otherwise clean GaAs(001)-c(4×4)β, reaction C(CH3)3* → H* + CH2C(CH3)2(g) (β-hydride elimination; the group's β H atom goes to a surface As atom that is two bonds from its site) at the two atoms of one dimer (As-C(CH3)3 and bare As), the dimer is the middle one of its block, 1.28 nm² cell
functional: r2SCAN+rVV10
remark: the saddle covers only part of the step
R(H-As) in the transition-state geometry, new bond: 1.78 Å
d(C–H) at the TS (bond cleaved): 1.43 Å
R(As-C) in the transition-state geometry, shorter of the two bonds broken: 4.06 Å
TS bond length of the longer of the two As–C bonds that are cleaved: 4.64 Å
νi(TS), lower bound: 1048 1/cm

rock salt Zn0.67Mg0.33O with Sc on 12.5% of the cation sites and compensating vacancies on 6.25% of the cation sites, stress-free, one quasi-random Zn23Mg16Sc6O48 cell
functional: HSE06 on r2SCAN+rVV10 geometries
remark: the same calculation in r2SCAN+rVV10 missed its lab check
total energy difference with respect to the wurtzite phase: -55.0 meV per formula unit

reaction SiHCl3* → SiCl3* + H* on Si-terminated CoSi2(111) precovered with 1.8 PF3 per nm², cell cross-section 1.12 nm^2
functional: harmonic transition-state theory on optB88-vdW//rev-vdW-DF2
remark: the same calculation in rev-vdW-DF2 missed its lab check on clean surfaces' barriers; DFT didn't follow the whole path; may be too fast, as any rise to the separated fragments isn't counted
log10(kf/s⁻¹) at 200 °C: 4.6
log10(kf/s⁻¹) at 300 °C: 6.0
log10(kf/s⁻¹) at 400 °C: 6.9
log10 of the reactive sticking probability at 300 °C, assuming no blocking by the layer: -4.8

cubic ZnSe, aluminum on the zinc site neighboring a zinc vacancy (AlZn–VZn), charge -1, Cs symmetry, local vibrational mode: the highest of 3, mainly a stretch of Se-Al
functional: r2SCAN
ν_harm: 381 1/cm
harmonic mode frequency ω (64-site supercell, Brillouin zone sampled at one point): 386 1/cm

hafnon (HfSiO4), boron on the silicon site neighboring an oxygen vacancy (BSi–VO), charge 0, Cs symmetry, local vibrational mode: the 2nd highest of 2
functional: r2SCAN
remark: may lie within the host's longitudinal optical band
mode kinetic energy fraction on the defect B: 0.48
fraction of the mode's kinetic energy on an O atom 1.40 Å from the defect's B (larger fraction of 2 such atoms): 0.11
fractional contribution to the mode's kinetic energy from the smaller contributor of 2 oxygen atoms 1.40 Å from the defect's boron: 0.11
angle of the mode eigenvector to the crystallographic c axis at the defect's boron atom: 90 °

nickel silicide (NiSi) (space group Pnma, No. 62), Ge–O complex, with Ge substituting for Si and O sitting off-center in the Ni vacancy,, isostructural with MnP, 96 atomic sites per supercell
functional: r2SCAN
remark: not checked against measurements; may include binding to the vacancy beside O; only an order of magnitude, with no vibrational entropy
log10 of the equilibrium association constant K = [XY]/([X][Y]) in dilute solution at 100 °C (pair and free-solute concentrations per host atom): 4.1
log10 of the equilibrium association constant K = [XY]/([X][Y]) in dilute solution at 400 °C (pair and free-solute concentrations per host atom): 2.5

B4 ZnO, silver on the zinc site neighboring indium on the zinc site (AgZn–InZn), charge +1, spin 1/2, about C1 symmetry, nucleus: O with 3 Zn at 1.94 to 1.99 Å and 1 Ag at 2.06 Å, 2.06 Å from the atom with the most spin
functional: r2SCAN on HSE06 geometries
¹⁷O nuclear quadrupole coupling e²Qq/h: -1.91 MHz
atomic spin population (Voronoi partitioning): 0.148 electrons

monoclinic HfO2 (space group P21/c, No. 14), copper in an interstitial position (Cu_i), net charge +1 e
functional: r2SCAN
on-site spring constant k_min of copper in the most compliant direction: 2.5 eV/Å²
on-site IFC of Cu (intermediate axis): 11.6 eV/Å²
on-site IFC of Cu (stiffest axis): 18.9 eV/Å²

elementary step HCOOH* → HCO* + OH* over Rh(211) at an (EtCp) precoverage of 1.7 per nm², cell cross-section 1.78 nm^2
functional: optB88-vdW//rev-vdW-DF2
remark: the same calculation in rev-vdW-DF2 missed its lab check on clean surfaces' barriers
transition-state energy relative to the adsorbed reactant: 0.56 eV
reverse activation energy relative to the separately adsorbed products: 1.12 eV

hcp Ru (11-22)[1-100] symmetric tilt grain boundary containing Mg, solute swapped for a Ru atom 2.3 Å from the plane of the boundary, one per 0.95 nm² of boundary area
functional: r2SCAN
remark: this method missed its lab check
solute segregation energy, referenced to a substitutional site in bulk Ru (negative values favour segregation): -0.19 eV

amorphous In-Zn oxide (In:Zn = 1:5), O atom (bonded to 2 In and 2 Zn; 2.95 Å from the defect) at an O vacancy (charge +2; the missing O was bonded to 2 In and 2 Zn; nearest metals Zn at 2.0 Å, In at 2.4 Å, Zn at 2.6 Å, In at 2.9 Å and Zn at 3.3 Å)
functional: LAK on r2SCAN geometries
remark: such values missed their lab check; a learned potential made the glass
C_Q (e²qQ/h) of ¹⁷O: 1.96 MHz

initially bare β-Si3N4(10-10), then modified (added HF: 0.8 per nm²), recoil ejection of H from the surface, H atom 1.33 Å below the topmost atom, with 1 H-N bond to the surface, 4.832 eV recoil along the outward surface normal, 1.32 nm² cell, 0 K, single trajectory
functional: r2SCAN molecular dynamics
force pulling the H atom back toward the surface at 1.9 fs: 5.13 eV/Å
force pulling the H atom back toward the surface at 4.7 fs: 4.30 eV/Å
force pulling the H atom back toward the surface at 12.92 fs: -0.01 eV/Å
force pulling the H atom back toward the surface at 22.79 fs: 0.03 eV/Å

Al3Sc intermetallic (space group Pm-3m, No. 221), titanium atoms randomly occupying scandium lattice sites, c = 2.9/100 per lattice site, or 12% relative to Sc sites only, static ions, directional average
functional: LDA + Kubo-Greenwood on PBEsol geometries
remark: over 15% unsure, as the sampled cells differ; the extrapolation to zero broadening is over 20% unsure
ρ_res: 6.5 uOhm cm
residual resistivity per unit defect concentration: 2.3 μΩ cm per % of sites

OH⁻ etching of the Si-H bond of the Si(CH3)3-H cluster (model for H-rich SiC or SiCO) in water, microsolvated by 3 extra waters, 1 mol/L etchant, associative route
functional: PBE0-D3(BJ)/SMD//B3LYP-D4
remark: this method missed its lab check; in ωB97M-V/SMD it lies below a neighboring minimum, so is no barrier from that side
ΔG(separated reactants → H-transfer TS3) at 25 °C: 30.6 kJ mol⁻¹

pristine Mo(110), band of the antisymmetric Mo-O stretch of O bonded to C and three Mo (one mode per cell) at the reacting site before the step OMe* → O* + CH3* (earlier: OMe is adsorbed alone), supercell cross-section 1.1 nm²
functional: rev-vdW-DF2
remark: not checked against measurements
integrated IR absorption intensity per cell, polarised along the surface normal: 0.0 km/mol

amorphous mixed oxide of indium, gallium and zinc in the atomic proportions 2:1:1, In atom (bonded to 5 O; 2.64 Å from the defect) at an O vacancy with one H 3.7 Å away (charge -1; as H on metal; the missing O was bonded to 1 In, 1 Ga and 1 Zn; the metals nearest to the vacant site are In at 2.2 Å, In at 2.6 Å, Ga at 3.3 Å, Zn at 3.6 Å and Ga at 3.8 Å)
functional: LAK on r2SCAN geometries
remark: such values missed their lab check, which had only other elements; a learned potential made the glass; it may ionize in a larger cell; metals trap two of the electrons, and in HSE06 such forms are almost never as stable as charge +1; includes a lasting rearrangement of the glass
C_Q(¹¹⁵In): -243 MHz

Co(CO)3(NO)* → Co(CO)2(NO)* + CO* on the (110) face of CoAl, Al/Co-terminated, with 2.2 CH3CH(CH2)CH3 nm⁻² preadsorbed, cell cross-section 0.91 nm^2
functional: rev-vdW-DF2
remark: this method missed its lab check on clean surfaces' barriers; any barrier to entering the layer is left out; the saddle is mainly another motion than the bond's breaking
transition-state level on the energy profile, with the gas-phase reactant as zero: -2.89 eV

wurtzite GaN, scandium on the gallium site neighboring the nitrogen self-interstitial (Sc_Ga–N_i), net charge -1 e
functional: r2SCAN
Bader charge of one Ga atom 2.8 Å from the defect center: 1.63 e
Bader charge of one N atom 2.9 Å from the defect center: -1.67 e
Bader charge of one Ga atom 3.0 Å from the defect center: 1.61 e
average Bader charge of 2 N atoms 3.2 Å from the defect center: -1.61 e
Bader charge of one N atom 3.3 Å from the defect center: -1.61 e
Bader charge of one Ga atom 3.9 Å from the defect center: 1.60 e

p(2×2) asymmetric-dimer reconstruction of clean Ge(100), Cl atom (in Cl3Ti; bonded to Ti; Cl-Ti 2.17 Å) of the adsorbed product of the step TiCl4 → TiCl3* + Cl*, surface concentration Γ = 0.78 nm⁻²
functional: PBEsol ΔSCF on r2SCAN+rVV10 geometries
remark: not checked against measurements; the product may have lower forms; less sure, as electrons probably drifted into a level that the hole pulls down
chemical shift ΔEb of the chlorine 2p3/2 binding energy relative to chlorine bonded to titanium in TiCl4 vapour: -2.60 eV

a-In-Zn-O (cation ratio In:Zn = 5:1), In atom (bonded to 6 O at 2.07 to 2.58 Å), melt-quench model no. 4, without defects
functional: r2SCAN
remark: such values missed their lab check, which had only other elements; a learned potential made the glass
C_Q(¹¹⁵In): 160 MHz
EFG tensor asymmetry: 0.67

unsupported (-111) nanosheet comprising 6 cationic layers of m-Hf0.5Zr0.5O2 (P21/c), Hf and Zr in alternate planes, with 2 H2O taken up on each face, doped with 2 N for O and 1 O vacancy per 44 Å² cell, dopants in the outermost cation layer at the face with the higher vacuum level before doping
functional: LDA on r2SCAN+rVV10 geometries
remark: not checked against measurements
dissolution energy of N from NH3 with formation of H2O: 1.282 eV per N

tantalum carbide (TaC) (space group Fm-3m, No. 225), bound S–vacancy pair, with the vacancy on the C site,, S coordination: 6 Ta + 12 C
functional: r2SCAN
remark: not checked against measurements; the small cell strains the interstitial, raising its energy
Eb of interstitial S to the vacancy (no ZPE, Eb > 0 for attraction): 5.89 eV
interstitial S–vacancy binding energy including zero-point energy (positive = attractive): 5.89 eV

cubic diamond (C), substitutional titanium atom (TiC), charge +1, spin 1/2, about C1 symmetry, nucleus: C with 3 C at 1.46 to 1.53 Å and 1 Ti at 1.81 Å, 1.81 Å from the atom with the most spin, the higher in isotropic coupling's size of 2 such
functional: HSE06
¹³C isotropic hyperfine parameter a_iso: 23.9 MHz
dipolar ¹³C hyperfine coupling constant T (A∥ = a_iso + 2T): 25.7 MHz
atomic spin population (Voronoi partitioning): 0.199 electrons
s-projected spin magnetization within the atom's PAW sphere: 0.008 electrons
atomic p spin population ρp (PAW sphere): 0.134 electrons

transition state of the gas-phase silylation Hf(N(CH3)2)3Cp + SiH4 → Hf(N(CH3)2)2(SiH3)Cp + HN(CH3)2, reaction path with spin multiplicity 1
functional: ωB97X-D3(BJ)
imaginary frequency magnitude: 63 1/cm
sum of Hirshfeld charges on the atoms of the first reactant: 0.46 e

gas-phase protolytic ligand exchange between YCl3 and CH3CH(CH3)OH forming Y(CH3CH(CH3)O)Cl2 and HCl
functional: collision-limit rate theory on ωB97M-V//ωB97X-D3(BJ)
remark: this method missed its lab check on rates; no saddle was found, and the real rate may be far lower; the pair may be trapped as a complex
upper bound on log10(reaction probability per collision) at 100 °C (high-pressure limit): -4.3
upper bound on log10(reaction probability per collision) at 200 °C (high-pressure limit): -3.6
upper bound on log10(reaction probability per collision) at 300 °C (high-pressure limit): -3.1
upper bound on log10(reaction probability per collision) at 400 °C (high-pressure limit): -2.8

uncovered (110) surface of GeO2 in the rutile structure, reaction Ge* + 2 AlCl3(g) → [2 Al in Ge's place, with 2 Cl adsorbed]* + GeCl4(g) at a top Ge atom (originally bonded to 5 O), 1.43 nm^2 surface supercell
functional: rev-vdW-DF2//r2SCAN+rVV10
remark: not checked against measurements; sensitive to the slab's thickness; the new atom lies far from the old one's site
energy of reaction for the conversion: -4.70 eV

second transition state in the aqueous cleavage of the Si-F bond of Si(SiH3)3-F (a cluster model of silicon after a halogen's etch) by water, 4 further explicit waters, in pure water, associative path; at this point: H transfer
functional: B3LYP-D4/C-PCM
silicon–fluorine separation along the bond to the leaving group: 1.819 Å
imaginary frequency magnitude: 593 1/cm

α-Al2O3 (space group R-3c, No. 167), chlorine on the oxygen site neighboring yttrium on the aluminum site (ClO–YAl), charge 0, spin 1/2, about C1 symmetry, nucleus: Cl with 3 Al at 2.12 to 2.24 Å and 1 Y at 2.44 Å, part of the defect, 2.44 Å from the atom with the most spin
functional: DD-PBE0 on HSE06 geometries
remark: this charge is never the stable one
eQV_zz/h for ³⁵Cl: 17.9 MHz
atomic spin population (Voronoi partitioning): 0.087 electrons

aqueous process that converts H2O + Al(OH)2(NHAlCl2(H2O))(H2O) to Al(OH)2(NH2)(H2O) + AlCl2(OH)(H2O), 1 M undissociated species in pure water, implicit solvent only
functional: ωB97M-V/C-PCM//B3LYP-D4
remark: checked against only a few measurements
ΔG at 25 °C: -21.4 kJ mol⁻¹

amorphous In-Ga oxide (In:Ga = 1:5), Ga atom (bonded to 5 O at 1.89 to 2.29 Å), defect-free, quenched sample 8
functional: HSE06 on r2SCAN geometries
remark: such values missed their lab check; a learned potential made the glass
nuclear quadrupole coupling constant C_Q of ⁷¹Ga: -15.1 MHz

gas-phase ligand-exchange reaction SnH2Cl2 + BH3 → SnH3Cl + BH2Cl
functional: transition-state theory with Eckart tunneling on ωB97M-V//ωB97X-D3(BJ)
remark: not checked against measurements; overstated, as the saddle lies below the reactants
log10 of the fraction of collisions leading to reaction at 100 °C (high-pressure limit): -4.9
log10 of the fraction of collisions leading to reaction at 200 °C (high-pressure limit): -4.7
log10 of the fraction of collisions leading to reaction at 300 °C (high-pressure limit): -4.6
log10 of the fraction of collisions leading to reaction at 400 °C (high-pressure limit): -4.5

zinc-blende CdTe (space group F-43m, No. 216), germanium on the tellurium site (GeTe)
functional: HSE06
remark: a charge may not be stable; a further charge may be stable
highest stable defect charge state: 4 e
lowest stable charge state: -2 e